DFT results

orthorhombic tridymite (SiO2) (C2221) by PET-OMat-S (machine-learned potential) -> lowest optical phonon frequency at Γ (imaginary shown as negative) 46.05 1/cm
LiGaAsCl (I212121), at 1.5 GPa by DFT-PBE -> lowest optical phonon frequency at Γ (imaginary shown as negative) 70.48 1/cm
ordered InP0.75As0.25 (I-42m) by GFN1-xTB (tight binding) -> lowest optical phonon frequency at Γ (imaginary shown as negative) 44.12 1/cm
TiRuO3 (R3c) by MACE-MPA-0 (machine-learned potential) -> lowest optical phonon frequency at Γ (imaginary shown as negative) -97.56 1/cm
CuZn5O6 (P3m1) by SevenNet-l3i5 (machine-learned potential) -> lowest optical phonon frequency at Γ (imaginary shown as negative) 39.63 1/cm
ZrW4C5 (P-6m2) by MACE-MPA-0 (machine-learned potential) -> lowest optical phonon frequency at Γ (imaginary shown as negative) 69.20 1/cm
IrO2 (Pa-3) by PET-OMat-S (machine-learned potential) -> lowest optical phonon frequency at Γ (imaginary shown as negative) 185.0 1/cm
Sn2ZrTiO6 (P4mm) by SevenNet-l3i5 (machine-learned potential) -> lowest optical phonon frequency at Γ (imaginary shown as negative) -91.23 1/cm
InAlAsP (R3m) by DFT (LDA) -> lowest optical phonon frequency at Γ (imaginary shown as negative) 68.01 1/cm
ordered MgS0.8Se0.2 (Cm) by MACE-MPA-0 (machine-learned potential) -> lowest optical phonon frequency at Γ (imaginary shown as negative) 70.56 1/cm
ordered Hf0.5Zr0.5N (P4/mmm) by DFT-PBE -> lowest optical phonon frequency at Γ (imaginary shown as negative) 174.1 1/cm
Cs2LiSbI6 (Fm-3m), +0.75% biaxial strain in the (001) plane by SevenNet-0 (machine-learned potential) -> lowest optical phonon frequency at Γ (imaginary shown as negative) -52.32 1/cm
NaAgH2O2 (Pm) by MACE-MPA-0 (machine-learned potential) (remark: doubtful: it relaxed to a cell whose proportions differ from the given one's by over 8%) -> lowest optical phonon frequency at Γ (imaginary shown as negative) -121.7 1/cm
hexagonal MgB2 by MS2 -> lowest optical phonon frequency at Γ (imaginary shown as negative) 344.9 1/cm
As3Sb (Pm) by PET-OMAD-S+D3(BJ) (machine-learned potential) -> lowest optical phonon frequency at Γ (imaginary shown as negative) 74.86 1/cm
rock-salt LaSb, +0.5% biaxial strain in the (001) plane by PET-OMat-S (machine-learned potential) -> lowest optical phonon frequency at Γ (imaginary shown as negative) 103.3 1/cm
Hf2Ta3C5 (R-3m) by PET-MAD-S 1.6 (machine-learned potential) -> lowest optical phonon frequency at Γ (imaginary shown as negative) 77.95 1/cm
cinnabar HgTe, at 1 GPa by DFT-PBEsol -> lowest optical phonon frequency at Γ (imaginary shown as negative) 24.38 1/cm
CsLuF4 (R-3m), on the lattice of RbLuF4 by DFT-PBEsol -> lowest optical phonon frequency at Γ (imaginary shown as negative) 48.99 1/cm, average ε_∞ 2.518, direction-averaged n(0) 1.587, signed birefringence (n_ε − n_ω) 0.016
BaB6 (Pm-3m) by DFT-r2SCAN -> lowest optical phonon frequency at Γ (imaginary shown as negative) 193.0 1/cm
ordered Si0.625Ge0.375 (P-43m) by PBE+D2 -> lowest optical phonon frequency at Γ (imaginary shown as negative) 92.97 1/cm
ordered CuSe0.5Te0.5 (P-6m2), +1.6% uniaxial strain along [0001], other dimensions held by PET-OMAD-S (machine-learned potential) -> lowest optical phonon frequency at Γ (imaginary shown as negative) 90.27 1/cm
Al2S3 (R-3c), +3% biaxial strain in the (0001) plane by DFT-PBE -> lowest optical phonon frequency at Γ (imaginary shown as negative) 160.8 1/cm
AgSn3 (Pm-3m) by DFT-PBE -> lowest optical phonon frequency at Γ (imaginary shown as negative) 27.38 1/cm
Ti3CN2 (C2/m) by PET-OMat-S (machine-learned potential) -> lowest optical phonon frequency at Γ (imaginary shown as negative) 173.1 1/cm
ordered Ta0.5Nb0.5P (Imm2), +2% biaxial strain in the (001) plane by PET-OMAD-S (machine-learned potential) -> lowest optical phonon frequency at Γ (imaginary shown as negative) 148.1 1/cm
GeSb2Se4 (I-4m2) by MACE-MPA-0 (machine-learned potential) -> lowest optical phonon frequency at Γ (imaginary shown as negative) -105.1 1/cm
MnTe (P63/mmc) by optB88-vdW (remark: doubtful: it relaxed to a cell whose proportions differ from the given one's by over 8%) -> lowest optical phonon frequency at Γ (imaginary shown as negative) 105.7 1/cm
AlGa5Se6, sheet, +0.75% biaxial strain in its plane by PET-MAD-S 1.6+D3(BJ) (machine-learned potential) -> lowest optical phonon frequency at Γ (imaginary shown as negative) 55.23 1/cm
L12 TaIr3, +2.25% biaxial strain in the (001) plane, other dimensions held by DFT-r2SCAN -> lowest optical phonon frequency at Γ (imaginary shown as negative) 100.1 1/cm
SrAl2HfO6 (R32) by SevenNet-l3i5 (machine-learned potential) -> lowest optical phonon frequency at Γ (imaginary shown as negative) -230.9 1/cm
ordered Hf0.5Zr0.5O2 (P-4m2), -1.5% biaxial strain in the (001) plane, other dimensions held by MACE-MPA-0 (machine-learned potential) -> lowest optical phonon frequency at Γ (imaginary shown as negative) 81.16 1/cm